Computed values

Cu diffusion along the Σ5 (001) twist grain boundary in fcc Ir by RPBE (remark: the same calculation in r2SCAN missed its lab check) => E(substitutional Cu) − E(most stable Cu state there) 0.00 eV, E(Cu_Ir + V_Ir pair) − E(most stable Cu state there) 1.14 eV, energy difference between the Cu interstitial or interstitialcy and the most stable state of Cu there 1.69 eV
initially bare m-HfO₂(1̄11) after adsorption of 3.1 HCl/nm², 1.31 nm² supercell by r2SCAN+rVV10 (remark: a rebuilt layer, which a real surface needn't reach) => vacuum-level shift ΔE_vac from the unmodified surface, with the slab-interior potential as reference 0.27 eV
isolated system of one neutral lutetium atom and one neutral lead atom, lowest-energy state found, with respect to the isolated atoms by scalar-relativistic PBE0 (remark: not checked against measurements) => energy relative to the separated atoms at R = 0.45 Å 7704.9 eV, energy relative to the separated atoms at R = 0.5 Å 5401.3 eV, energy relative to the separated atoms at R = 0.6 Å 2758.1 eV, energy relative to the separated atoms at R = 0.7 Å 1525.0 eV, energy relative to the separated atoms at R = 0.8 Å 882.5 eV, energy relative to the separated atoms at R = 0.9 Å 529.8 eV
amorphous Ni₆₀Nb₄₀ with one Ni atom replaced by Li, unweighted average over sites by r²SCAN (remark: not checked against measurements; a learned potential made the glass; only 2 sites gave a value) => E_f of the substitutional defect relative to bulk Li and bulk Ni 1.13 eV
gaseous GeCl3(OSiMe3), name: trichloro(trimethylsiloxy)germane by G0W0@ωB97X-D3(BJ)//ωB97X-D3(BJ) => negative of the energy of occupied level 1 relative to vacuum, counted from the highest, degenerate levels grouped 11.0 eV, negative of the energy of occupied level 2 relative to vacuum, counted from the highest, degenerate levels grouped 12.1 eV, negative of the energy of occupied level 3 relative to vacuum, counted from the highest, degenerate levels grouped 12.6 eV, negative of the energy of occupied level 4 relative to vacuum, counted from the highest, degenerate levels grouped 12.9 eV, negative of the energy of occupied level 5 relative to vacuum, counted from the highest, degenerate levels grouped 13.9 eV, negative of the energy of occupied level 6 relative to vacuum, counted from the highest, degenerate levels grouped 14.2 eV
β-Si₃N₄(0001) with 6.0 NH₂/nm² and 6.0 NH/nm², band of the antisymmetric N-H stretch of weakly hydrogen-bonded NH2 bonded to Hf and Si (the higher in wavenumber of 2 such; one mode per cell) at the reacting site after the step N-H* + N-Hf(NH2)3* → (N)2Hf(NH2)2* + NH3 (earlier: HfCl4 binds at N-H and loses Cl as HCl, then NH3 replaces the grafted group's Cl with NH2, releasing HCl (three times)), 1.5 nm² surface cell by rev-vdW-DF2 (remark: the product may have lower forms) => mean bond distance of the stretching bonds 1.023 Å
amorphous mixed oxide of indium, gallium and zinc in the atomic proportions 1:3:6, O atom (bonded to 1 Ga and 2 Zn at 1.85 to 1.92 Å) (the higher in coupling of 2 such), pristine structure from quench run 6 by r2SCAN with semicore states (remark: such values missed their lab check; a learned potential made the glass) => ¹⁷O NMR quadrupolar coupling parameter C_Q 5.52 MHz
chlorine substituted on a Ti site at the CSL interface between C54-type TiSi₂(001) and N-terminated wurtzite AlN(0001̄), most favourable site, one solute atom every 0.79 nm², surface cells coinciding 4:9, rotation angle 0.1°, AlN strained 2.5%/1.9%, a-shortest, c-longest axis setting by r²SCAN (remark: an idealized interface, with no sites tried inside the AlN) => smallest Cl-Ti spacing around the Cl solute 2.45 Å, smallest Cl-Si spacing around the Cl solute 2.53 Å, smallest Cl-Al spacing around the Cl solute 2.65 Å, smallest Cl-N spacing around the Cl solute 2.78 Å, Bader charge on the Cl solute atom -0.80 e, Voronoi cell volume of the Cl solute 17.1 Å^3
amorphous SiO2 with 4.1 F per nm², etch step (*O)3SiF + HF(g) + NH3(g) → (*O)2SiF2 + *OH + NH3(g) (HF breaking the Si-O back bond, with NH3 as the proton's relay), at the Si that starts bonded to F at 1.56, O at 1.61, O at 1.62 and O at 1.64 Å, whose 1.64 Å bond breaks, 1.45 nm² cell by transition-state theory on r2SCAN+rVV10 (remark: this method missed its lab check on barriers; one patch of a glass that a learned potential made; one site of one small amorphous model; the surface is metastable, as it has a lower form) => common logarithm of the rate coefficient in s⁻¹ for crossing the barrier from the adsorbed state at 25 °C 5.3, common logarithm of the rate coefficient in s⁻¹ for crossing the barrier from the adsorbed state at 250 °C 8.7, common logarithm of the rate coefficient in s⁻¹ for crossing the barrier from the adsorbed state at 600 °C 10.5
Si₂H₆ on Si(100)-(2×1) bearing a NH₂–H pair on every dimer in the same-side (non-alternating) arrangement along the row, undissociated, 0.85 molecules/nm² by r2SCAN+rVV10 (remark: at best metastable, as a reacted form is lower in r2SCAN+rVV10) => minimum nonbonded Si(ads)···N(surf) distance 3.30 Å, largest Δr(Si–H) upon adsorption 0.006 Å, largest change in silicon-silicon bond length on adsorption 0.003 Å
zinc-blende GaP [F-43m], Cl on P's site, net spin 1 μB at charge +1 and 0 μB at charge 0 by DD-r2SCAN (remark: one charge is never the lowest (negative U); one vibration describes it poorly; from an extrapolated curve; such values missed their lab check) => mean number of phonons emitted (Huang–Rhys factor) on relaxing in charge state +1 from the charge 0 geometry 110
cation-codoped polar orthorhombic HfO₂ containing Ga (9.38% of cation sites) and V (9.38% of cation sites), zero stress, one Hf₂₆Ga₃V₃O₆₄ special quasirandom structure (SQS) by r2SCAN+rVV10 => mean BEC of Ga 3.50 e, mean BEC of Hf 5.27 e, mean BEC of V 5.48 e, mean BEC of O -2.56 e
VN [P-6m2], In migration by the vacancy mechanism, on V's site, paired with a vacancy of V by PBEsol on r2SCAN geometries (remark: the same calculation in r2SCAN missed its lab check; a structure wasn't relaxed in its final electronic state) => extrinsic diffusion activation energy (fixed vacancy concentration) 2.05 eV
reaction NbBr₅* + H* → NbBr₄* + HBr* on Si-terminated NbSi₂(101̄2) precovered with 9.8 H per nm², supercell area of 1.53 nm² by harmonic transition-state theory on r2SCAN+rVV10//rev-vdW-DF2 (remark: the same calculation in rev-vdW-DF2 missed its lab check on clean surfaces' barriers; the surface itself rearranges; the layer rearranges into a higher form than its reference, and a lower one may exist; it may split as it lands; the barrier may be too high, as the path starts above the reactants' lowest state; the saddle has no imaginary mode on a rigid slab; may be too fast, as any rise to the separated fragments isn't counted) => log10 of the forward rate constant in site⁻¹ s⁻¹ at 200 °C and unit coverages -5.2, log10 of the forward rate constant in site⁻¹ s⁻¹ at 300 °C and unit coverages -1.8, log10 of the forward rate constant in site⁻¹ s⁻¹ at 400 °C and unit coverages 0.6
the aqueous oxidation of the Si-Si bond of SiF-Si at a corner of a ten-atom cage cut from silicon and capped with H, as on a (111) face (a cluster model of silicon) by H2O2 with HCl, 3 further explicit waters, etchant at 1 mol/L, its parts already together, multistep oxidation by ωB97M-V/C-PCM//B3LYP-D4 (remark: this method missed its lab check) => Gibbs free energy of activation ΔG‡ at 25 °C for the greatest climb from the reactants or any previously reached minimum 112.0 kJ/mol, log₁₀(k_TST/s⁻¹) per bond (25 °C, [preassociated etchant] = 1 M) -6.8
the reaction Si2H6* → 2 SiH3* on Ni/Si-terminated NiSi(111) precovered with 8.6 CO per nm², 1.16 nm² cell by RPBE//rev-vdW-DF2 (remark: the surface itself rearranges; the layer rearranges into a higher form than its reference, and a lower one may exist; the saddle has no imaginary mode on a rigid slab; DFT didn't follow the whole path) => Ea of the reverse step, with the products adsorbed apart as the reference 3.01 eV